Computed values

OH-terminated amorphous SiO2 (4.1 groups/nm²) with Mo(CO)5* from Mo(CO)6 adsorption (CO given off as the byproduct), H2 adsorbed, lateral cell area: 1.45 nm² / transition-state theory on ωB97M-V//r2SCAN+rVV10 (remark: not checked against measurements; one patch of a glass that a learned potential made; the slab has a lower form) / log10 of the rate coefficient for molecular desorption in s⁻¹ at 150 °C: 11.7 / log10 of the rate coefficient for molecular desorption in s⁻¹ at 250 °C: 11.7 / log10 of the rate coefficient for molecular desorption in s⁻¹ at 350 °C: 11.6 / log10 of the rate coefficient for molecular desorption in s⁻¹ at 450 °C: 11.5